- adsorbed Al(iPr-amd)(CH₃) on NiAl(100) with Al termination, iPr-amd: N,N'-diisopropylacetamidinate: rev-vdW-DF2 work function change on adsorption (one adsorbate per 1.49 nm²) -0.68 eV, highest harmonic wavenumber of the adsorbate 3059 cm-1